First-principles data

[ωB97M-V/SMD//B3LYP-D4] Si–N bond rupture upon H₃PO₄ attack on the silicon nitride model compound Si(OH)₃-NHSiH₃ in aqueous media, associative attack at 1 molar etchant, with 6 more water molecules included explicitly (remark: this method missed its lab check): relative Gibbs energy of the pre-reactive complex (25 °C, separated reactants as zero) = 21.2 kJ/mol, activation free energy from the separated reactants to the first transition state (Si–O bond formation) at 25 °C = 36.5 kJ/mol, relative Gibbs energy of the intermediate adduct (25 °C, separated reactants taken as zero) = 2.3 kJ/mol, ΔG of TS2 vs. separated reactants (Si–N cleavage, 25 °C) = 28.9 kJ/mol, relative free energy of the product complex (PC) at 25 °C, with the sum of the isolated reactants set to zero = -26.7 kJ/mol
[harmonic transition-state theory on rev-vdW-DF2] the reaction Al(CH3)2(Cp)* → Al(CH3)(Cp)* + CH3* on Al-terminated Ni2Al3(10-11) (remark: this method missed its lab check on barriers): common logarithm of the rate constant of the back reaction in s⁻¹ per site, at 300 °C and unit coverages = 7.5, log10 of the reactive uptake coefficient per gas-surface collision at T = 300 °C = 0.0
[r2SCAN+rVV10//rev-vdW-DF2] cleavage of adsorbed SiH₂I₂ to adsorbed SiHI₂ plus adsorbed H on Ru/Si-terminated CsCl-type RuSi(110) precovered to 6.2 CO per nm², slab cell with a surface area of 0.97 nm² (remark: the same calculation in rev-vdW-DF2 missed its lab check on clean surfaces' barriers; the clean surface's value is doubtful): difference in gas-referenced transition-state energy between the covered and clean surfaces (covered − clean) = 1.08 eV
[RPBE] Pt/Rh(111) (single adatom, 1.5% biaxial tensile strain) (remark: not checked against measurements): hopping diffusion barrier E_hop along the lowest-barrier direction = 0.165 eV
[LAK on r2SCAN geometries] a-GaZnO (Ga:Zn = 1:2), Zn atom (bonded to 5 O; 3.89 Å from the defect) at an O vacancy holding one H (charge +1; as H on metal; the missing O was bonded to 3 Ga; nearest metals Ga at 1.8 Å, Ga at 1.9 Å, Ga at 2.5 Å, Zn at 3.4 Å and Zn at 3.6 Å) (remark: such values missed their lab check; a learned potential made the glass; includes a lasting rearrangement of the glass): nuclear quadrupole coupling constant C_Q of ⁶⁷Zn = 28.2 MHz
[PBEsol ΔSCF on HSE06 geometries] Al₂SiO₅ on (0001)-oriented GaN, O atom (bonded to 1 Si at 1.66 Å and 1 Al at 1.70 Å with an angle of 148°; 3.3 Å from the defect's centre; 1.2 Å into the amorphous Al2SiO5 from the interface at the N face (000-1) of GaN) at an N dangling bond (backed by three Ga) with O in place of the N (charge 0; 1.2 Å into the GaN from the interface at the N face (000-1) of GaN) in a stack (remark: atoms' shifts narrowly missed their lab check; one small model of the interface): O 1s binding energy shift relative to the average inside the defect-free amorphous Al₂SiO₅ = -0.88 eV, initial-state (IS) core-level shift ΔE_IS of O 1s, with the mean binding energy inside the defect-free amorphous Al₂SiO₅ taken as zero = -0.48 eV, O 1s CLS, screening part (ref. mean line inside defect-free a-Al₂SiO₅) = -0.40 eV
[r2SCAN with a full core hole] a-InGaO (In:Ga = 1:2), O atom (neighbours Ga at 1.82 Å (which has 4 O), In at 2.12 Å (6 O), In at 2.15 Å (6 O)), pristine structure from quench run 6, 1 eV line broadening, absolute energy scale set by the measured peak of ZnO (remark: such values missed their lab check; a learned potential made the glass): O K-edge onset energy (σ = 0.25 Mb) = 531.76 eV, center of gravity of the O K-edge absorption from 528 to 548 eV = 538.82 eV, location of the 1st of 4 maxima in the O K-edge absorption cross-section = 533.6 eV, E_peak (O K-edge XAS, 2nd of 4 peaks) = 537.8 eV, oxygen K-edge NEXAFS peak position (3rd peak out of 4) = 541.2 eV, X-ray absorption peak energy E_p (O K edge, 4th of 4 peaks) = 543.5 eV
[HSE06 on r2SCAN geometries] amorphous In-Zn oxide (In:Zn = 1:1), O atom (bonded to 2 In and 2 Zn; 3.47 Å from the defect) at interstitial H (charge -1; as a hydroxyl; nearest metals Zn at 2.5 Å, Zn at 2.6 Å, Zn at 2.7 Å, In at 2.9 Å and Zn at 3.2 Å) (remark: such values missed their lab check; a learned potential made the glass; it may ionize in a larger cell; metals trap two of the electrons, and in HSE06 such forms are almost never as stable as charge +1): nuclear quadrupole coupling constant C_Q of ¹⁷O = -1.82 MHz
[HSE06 on r2SCAN geometries] amorphous Ga2O3, Ga atom (neighbours O at 1.85, 1.88, 1.96, 2.01 and 2.17 Å; nearest metal Ga at 3.03 Å; 1.77 Å from the defect) at an O vacancy (charge +2; the missing O was bonded to 3 Ga; nearest metals Ga at 1.8 Å, Ga at 2.5 Å, Ga at 2.5 Å, Ga at 2.5 Å and Ga at 3.1 Å) (remark: such values missed their lab check; a learned potential made the glass; includes a lasting rearrangement of the glass): C_Q (e²qQ/h) of ⁷¹Ga = -18.0 MHz, asymmetry parameter η of the electric field gradient tensor = 0.74
[r2SCAN+rVV10//rev-vdW-DF2] decomposition of SiH₃Cl* into SiH₃* and Cl* over Si-terminated C54 TiSi₂(111) with CH₃CH(CH₃)O preadsorbed at 4.4 × 10¹⁴ cm⁻², slab cell with a surface area of 1.36 nm² (remark: the same calculation in rev-vdW-DF2 missed its lab check on clean surfaces' barriers; the layer has a lower arrangement that the search missed; the saddle has no imaginary mode on a rigid slab; the surface itself rearranges; counts from the reactant's rearranged layer; the top may be too high, as its layer is in a higher form than the reactant's; the search may have missed a lower arrangement of the layer; further bonds break past the saddle): apparent activation barrier, referenced to the gas-phase reactant = 0.66 eV, difference in gas-referenced transition-state energy between the covered and clean surfaces (covered − clean) = 0.72 eV
[r²SCAN] In₂O₃:Bi (Ia-3, [Bi] = 9.5×10²⁰ cm⁻³, 3.12% of In sites), neutral dopants periodically arranged on sites of symmetry -3 with 6-fold oxygen coordination, undoped lattice constants from r2SCAN, SOC omitted (remark: not checked against measurements; another form is close in energy, and other methods may prefer it): valence-band shift ΔE_v relative to the undoped crystal, aligned at the host cores = -0.026 eV, fraction of spectral weight preserved at the valence band edge = 97 %, Bi contribution to the valence band maximum = 0.2 %
[r2SCAN+rVV10 with HSE06 band edges] MgZnSe2 (space group P-4m2), interstitial Cl, an ordered alloy (remark: a lower state may be missing; a further charge may be stable; the guest may have taken a host atom's site): highest stable defect charge state = 1 e
[HSE06] C-type Y₂O₃, substitutional Ca impurity at the Y site adjacent to a substitutional Ca impurity at the Y site, charge -1, spin 1/2, on the Y site with 6 O at a mean 2.28 Å and the Y site with 6 O at a mean 2.28 Å, about C1 symmetry, nucleus: O with 3 Y at 2.25 to 2.28 Å and 1 Ca at 2.31 Å, 2.93 Å from the atom with the most spin (remark: this charge is never the stable one): ¹⁷O HFC principal value A_ii (lowest in magnitude) = 1.29 MHz, intermediate-magnitude principal value of the ¹⁷O hyperfine tensor = 1.37 MHz, principal component of A(¹⁷O) with the largest absolute value = -24.2 MHz, A_iso^core(¹⁷O) = 7.17 MHz
[HSE06 ΔSCF on r2SCAN+rVV10 geometries] Si₀.₅Ge₀.₅(100)(2×1) surface with one chlorine atom bonded to each end of every dimer, surface Si atom (bonded to 2 Ge, and to 2 O of the adsorbate; 1.2 Å below the adsorbate-free surface's top heavy atom) beside intact adsorbed RuO4, surface coverage 0.82 nm⁻² (remark: its lab check passed, but had no case like this; one random arrangement of the alloy; at best metastable, as a reacted form is lower; a bond of the surface opens): Si 2p3/2 core ionization energy (relative to the vacuum level of the surface with no adsorbate, calibrated using one experimental peak) = 106.69 eV, Si 2p3/2 BE shift from the substrate signal = 1.26 eV
[r²SCAN] a-InGaZnO (In:Ga:Zn = 1:3:2), O atom (bonded to 1 In, 1 Ga and 1 Zn; to 1 In, 2 Ga and 1 Zn without the defect; 2.78 Å from the defect) at an O vacancy (charge 0; the missing O was bonded to 1 Ga and 3 Zn; nearest metals Zn at 1.2 Å, Ga at 1.4 Å, Zn at 3.0 Å, Zn at 3.2 Å and Ga at 3.2 Å) (remark: such values missed their lab check; a learned potential made the glass; includes a lasting rearrangement of the glass): nuclear quadrupole coupling constant C_Q of ¹⁷O = 2.36 MHz, asymmetry parameter η of the electric field gradient tensor = 0.73
[optB88-vdW//rev-vdW-DF2] SiH2SiH2 adsorbed on Ni-terminated δ-Ni2Si(100) (axes b < a < c) precovered with 13.4 Si per nm², 1.05 nm² cell (remark: the same calculation in rev-vdW-DF2 missed its lab check on clean surfaces; the surface itself rearranges): E_f (vs. SiH₄(g), H₂(g)) = -0.93 eV, ΔE_ads relative to the clean surface (positive = weaker adsorption) = 1.31 eV